Computed values

Compound & Space group & Method & Debye temperature derived from elastic moduli [K] \\
\hline
Hf$_3$MoCo$_2$Ge$_3$ & Amm2 & PBEsol & 379.3 \\
cadmium orthosilicate & Pbam & r2SCAN & 461.7 \\